Computed values

r2SCAN gives an In atom (neighbours O at 2.12, 2.17, 2.21, 2.32 and 2.35 Å; H at 1.87 Å; nearest metal Zn at 3.04 Å; 1.87 Å from the defect) at an O vacancy holding one H (charge 0; as H on metal; the missing O was bonded to 1 In, 1 Ga and 1 Zn; nearest metals In at 1.9 Å, Zn at 2.0 Å, Ga at 2.3 Å, In at 2.8 Å and In at 3.5 Å) in InGaZnO₄ (amorphous) (remark: not checked against measurements; a learned potential made the glass; it may ionize in a larger cell; this method's Ga and In couplings were 30 to 70% too small in two measured radicals; the isotropic part lacks core polarization; this form is never the stable one in HSE06) an A_iso(¹¹⁵In) of 641 MHz, a smallest-magnitude principal value of the ¹¹⁵In hyperfine tensor of 616 MHz, a middle eigenvalue of the In-115 hyperfine matrix (ordered by magnitude) of 617 MHz and an A_max(¹¹⁵In) (hyperfine principal value of largest magnitude) of 690 MHz. r2SCAN predicts that an In atom (neighbours O at 2.12, 2.13, 2.18, 2.21, 2.29 and 2.39 Å; nearest metal Ga at 3.25 Å; 4.34 Å from the defect) at interstitial H (charge 0; as H on metal; nearest metals Ga at 2.1 Å, Ga at 2.5 Å, In at 2.5 Å, Ga at 2.6 Å and Ga at 3.1 Å) in a-In-Ga-O (cation ratio In:Ga = 1:2) (remark: a learned potential made the glass; this method's Ga and In couplings were 30 to 70% too small in two measured radicals; the isotropic part lacks core polarization; this form is never the stable one in HSE06) has an A_iso(¹¹⁵In) of 34.0 MHz, a smallest-magnitude principal value of the ¹¹⁵In hyperfine tensor of 31.3 MHz, a middle eigenvalue of the In-115 hyperfine matrix (ordered by magnitude) of 31.7 MHz and an A_max(¹¹⁵In) (hyperfine principal value of largest magnitude) of 39.0 MHz. LAK on r²SCAN geometries predicts that the metal with the most spin at an O vacancy (charge +1) in a-In-Zn-O (cation ratio In:Zn = 1:1) (remark: not checked against measurements; a learned potential made the glass; the isotropic part lacks core polarization; such forms are almost never the stable ones; most sites may ionize in a larger cell) has an isotropic ¹¹⁵In hyperfine coupling (mean over 14 sites where that is In) of 2801 MHz, a minimum isotropic ¹¹⁵In hyperfine coupling constant among 14 sites where that atom is In of 1072 MHz, a maximum ¹¹⁵In a_iso across the 14 sites where that metal is indium of 5151 MHz, a scatter (1σ) of the isotropic ¹¹⁵In hyperfine coupling (over 14 sites where that is In) of 1264 MHz, an isotropic ¹¹⁵In hyperfine coupling (mean over the 10 sites where it's bonded to 4 O) of 3029 MHz and an isotropic ¹¹⁵In hyperfine coupling (mean over the 3 sites where it's bonded to 5 O) of 2300 MHz. HSE06 on r²SCAN geometries predicts that an In atom (neighbours O at 2.13, 2.18, 2.20, 2.22 and 2.46 Å; nearest metal Zn at 3.15 Å; 1.93 Å from the defect) with the most spin in its sphere at an O vacancy (charge +1; the missing O was bonded to 1 In, 1 Ga and 1 Zn; nearest metals In at 1.9 Å, Zn at 2.0 Å, Ga at 2.7 Å, Zn at 3.4 Å and Ga at 3.5 Å) in In-Ga-Zn oxide (amorphous, 1:2:1 metal atomic ratio) (remark: not checked against measurements; a learned potential made the glass; it may ionize in a larger cell; this method's Ga and In couplings were 30 to 70% too small in two measured radicals; the isotropic part lacks core polarization; this form is never the stable one in HSE06) has an A_iso(¹¹⁵In) of 4113 MHz, a smallest-magnitude principal value of the ¹¹⁵In hyperfine tensor of 4041 MHz, a middle eigenvalue of the In-115 hyperfine matrix (ordered by magnitude) of 4041 MHz and an A_max(¹¹⁵In) (hyperfine principal value of largest magnitude) of 4258 MHz. LAK on r²SCAN geometries gives an In atom (neighbours O at 2.11, 2.12, 2.17, 2.20, 2.23 and 2.48 Å; nearest metal Ga at 3.01 Å; 5.54 Å from the defect) at an O vacancy (charge +1; the missing O was bonded to 2 Ga and 1 Zn; nearest metals Ga at 1.7 Å, Zn at 2.9 Å, Ga at 3.0 Å, Ga at 3.1 Å and Ga at 3.3 Å) in In-Ga-Zn oxide (amorphous, 1:3:2 metal atomic ratio) (remark: not checked against measurements; a learned potential made the glass; the isotropic part lacks core polarization; this form is never the stable one in HSE06) an A_iso(¹¹⁵In) of 47.7 MHz, a smallest-magnitude principal value of the ¹¹⁵In hyperfine tensor of 46.2 MHz, a middle eigenvalue of the In-115 hyperfine matrix (ordered by magnitude) of 46.3 MHz and an A_max(¹¹⁵In) (hyperfine principal value of largest magnitude) of 50.6 MHz. LAK on r²SCAN geometries gives an In atom (neighbours O at 2.07, 2.09, 2.10, 2.19, 2.27 and 2.52 Å; nearest metal Zn at 3.03 Å; 4.99 Å from the defect) at an O vacancy (charge +1; the missing O was bonded to 1 In, 1 Ga and 2 Zn; nearest metals Ga at 1.7 Å, Zn at 2.3 Å, In at 2.4 Å, Zn at 2.5 Å and Zn at 3.3 Å) in In-Ga-Zn oxide (amorphous, 4:1:1 metal atomic ratio) (remark: not checked against measurements; a learned potential made the glass; it may ionize in a larger cell; the isotropic part lacks core polarization; this form is never the stable one in HSE06) an A_iso(¹¹⁵In) of 130 MHz, a smallest-magnitude principal value of the ¹¹⁵In hyperfine tensor of 126 MHz, a middle eigenvalue of the In-115 hyperfine matrix (ordered by magnitude) of 126 MHz and an A_max(¹¹⁵In) (hyperfine principal value of largest magnitude) of 137 MHz. HSE06 on r²SCAN geometries predicts that an In atom (neighbours O at 2.08, 2.11, 2.14, 2.15 and 2.23 Å; nearest metal Ga at 3.08 Å; 2.6 Å from the defect) at an O vacancy (charge +1; the missing O was bonded to 3 In and 1 Ga; nearest metals Ga at 1.9 Å, In at 2.3 Å, In at 2.6 Å, In at 2.6 Å and Ga at 3.2 Å) in In-Ga-Zn oxide (amorphous, 1:4:1 metal atomic ratio) (remark: not checked against measurements; a learned potential made the glass; this method's Ga and In couplings were 30 to 70% too small in two measured radicals; the isotropic part lacks core polarization; this form is never the stable one in HSE06) has an A_iso(¹¹⁵In) of 204 MHz, a smallest-magnitude principal value of the ¹¹⁵In hyperfine tensor of 201 MHz, a middle eigenvalue of the In-115 hyperfine matrix (ordered by magnitude) of 202 MHz and an A_max(¹¹⁵In) (hyperfine principal value of largest magnitude) of 208 MHz. HSE06 on r²SCAN geometries predicts that an In atom (neighbours O at 2.03, 2.11, 2.11, 2.21 and 2.23 Å; nearest metal Ga at 2.97 Å; 4.57 Å from the defect) at an O vacancy (charge +1; the missing O was bonded to 2 In and 2 Ga; nearest metals In at 1.8 Å, Ga at 2.0 Å, In at 2.3 Å, Ga at 2.8 Å and Ga at 3.4 Å) in amorphous In-Ga oxide (In:Ga = 2:1) (remark: not checked against measurements; a learned potential made the glass; it may ionize in a larger cell; this method's Ga and In couplings were 30 to 70% too small in two measured radicals; the isotropic part lacks core polarization; this form is never the stable one in HSE06) has an A_iso(¹¹⁵In) of 128 MHz, a smallest-magnitude principal value of the ¹¹⁵In hyperfine tensor of 125 MHz, a middle eigenvalue of the In-115 hyperfine matrix (ordered by magnitude) of 125 MHz and an A_max(¹¹⁵In) (hyperfine principal value of largest magnitude) of 133 MHz.